Q: What does HSE03 give for a neutral In vacancy (next to 1 As and 3 Sb) in InAlAsSb (R3m) (32-atom cell) (remark: doubtful)?
A: The net spin moment of the cell is 0.247 μB and the largest spin moment on one atom is 0.043 μB.

Task: estimate the HISS result for neutral antisite Bi on the Ge sublattice in Y4GeBi2Te (P2/m, #10) (32-atom cell).
Answer: density of states within about 0.4 eV of the Fermi level 0.132 states/eV per atom

Task: estimate the r²SCAN result for Ga substituting for Al (13-fold site) in TiFe2Al5 (I4/mmm) (1 in 20).
Answer: lattice constant a 3.847 Å, lattice constant c 15.23 Å, mean distance from the doped site to its 13 nearest neighbours 2.778 Å and change in volume per atom -0.091 %

Q: What does r²SCAN give for neutral antisite vanadium on the Ta sublattice (site 2 of 3) in VTaC2 (P4mm, #99) (48-atom cell, from the pure elements)?
A: The formation energy is 0.28 eV.